Simulation summary

1. Hf3Fe2Si4 (C2/m), neutral Fe on the Si site (next to 1 Fe and 2 Si), calculated in a cell of 36 atoms: DFT (PBEsol) density of states within about 0.4 eV of the Fermi energy 0.588 states/eV per atom, degree of spin polarisation around E_F 0.44 %, total spin magnetic moment of the cell 1.605 μB, highest spin moment of any atom 1.046 μB
2. CuGePS (R3m): N12 density of states within about 0.4 eV of the Fermi energy 0.097 states/eV per atom
3. IrRhNi2 (I-4m2), Pt substituting for Ir, 1 in 9: DFT (PBEsol) density of states within about 0.4 eV of the Fermi energy 1.376 states/eV per atom
4. Al2In2NAs3 (Amm2): r2SCAN+D3(BJ) density of states within about 0.4 eV of the Fermi energy 0.146 states/eV per atom
5. B2 RuTi, Rh dopant on a Ru site, substitution level 1/16: vdW-DF-cx density of states within about 0.4 eV of the Fermi energy 0.387 states/eV per atom
6. Al2CuNi3Hf2 (P3m1), neutral interstitial Ni, calculated in a cell of 32 atoms: HSE06 hybrid DFT density of states within about 0.4 eV of the Fermi energy 0.384 states/eV per atom
7. Zr5Si4 (P63/mcm), neutral Zr vacancy (7-fold site), calculated in a cell of 36 atoms: HSE06 hybrid DFT density of states within about 0.4 eV of the Fermi energy 0.439 states/eV per atom
8. Pt4HfSe10 (P-3m1), neutral interstitial Se, calculated in a cell of 45 atoms: r2SCAN+D3(BJ)-ATM density of states within about 0.4 eV of the Fermi energy 0.172 states/eV per atom
9. FeZrP (Pnma): HISS density of states within about 0.4 eV of the Fermi energy 0.414 states/eV per atom
10. Ta2Se (P4/nmm), Ge dopant on a Ta site (13-fold site), doped with 12.5% germanium: HISS density of states within about 0.4 eV of the Fermi energy 0.401 states/eV per atom
11. Hf5N4 (R-3m): MS-B86bl density of states within about 0.4 eV of the Fermi energy 0.412 states/eV per atom
12. SnPd14Sb (P4/mmm): r2SCAN+rVV10 density of states within about 0.4 eV of the Fermi energy 0.964 states/eV per atom
13. HfMoFe4 (F-43m), Zr substituting for Hf, 1 in 4: HISS density of states within about 0.4 eV of the Fermi energy 0.304 states/eV per atom, degree of spin polarisation around E_F 46.61 %, total spin magnetic moment of the cell 40.41 μB, highest spin moment of any atom 2.972 μB
14. Sn2GeC (C2/m): SG4 density of states within about 0.4 eV of the Fermi energy 0.158 states/eV per atom
15. Al2AuBaGe (I4mm): r2SCAN meta-GGA density of states within about 0.4 eV of the Fermi energy 0.296 states/eV per atom
16. YScSe2 (P4/mmm), neutral Sc-on-Se antisite (next to 4 Sc and 2 Y), 32-atom cell: HLE17 density of states within about 0.4 eV of the Fermi energy 0.734 states/eV per atom
17. AuBa2Sb (P4/mmm), La dopant on a Ba site, substitution level 1/16: r2SCAN meta-GGA density of states within about 0.4 eV of the Fermi energy 0.323 states/eV per atom
18. PbZrCu2Au4Te8 (Amm2): GAM density of states within about 0.4 eV of the Fermi energy 0.560 states/eV per atom
19. TiSn2PtSe8 (P2/m), neutral Se vacancy (next to 1 Sn and 2 Ti), 24-atom cell: rVV10 density of states within about 0.4 eV of the Fermi energy 0.295 states/eV per atom
20. SnCuPd2 (P4/mmm), Pb dopant on a Sn site, substitution level 1/8: HSE06 hybrid DFT density of states within about 0.4 eV of the Fermi energy 0.314 states/eV per atom
21. Y4SrSe5 (R-3m), Lu dopant on an Y site (site 2 of 2), doped with 6.25% lutetium: r2SCAN+rVV10 density of states within about 0.4 eV of the Fermi energy 0.398 states/eV per atom
22. Ni3RuY4 (P4/mmm), neutral Ni vacancy (site 1 of 2), calculated in a cell of 32 atoms: HISS density of states within about 0.4 eV of the Fermi energy 0.451 states/eV per atom
23. AlMn8CrTa2 (P3m1), neutral Ta vacancy (next to 3 Al, 12 Mn and 1 Ta), calculated in a cell of 36 atoms: r2SCAN meta-GGA (remark: doubtful) density of states within about 0.4 eV of the Fermi energy 0.942 states/eV per atom, degree of spin polarisation around E_F 2.90 %, total spin magnetic moment of the cell 24.23 μB, highest spin moment of any atom 2.960 μB
24. L12 SnNi3: rMS-RPBEl density of states within about 0.4 eV of the Fermi energy 0.767 states/eV per atom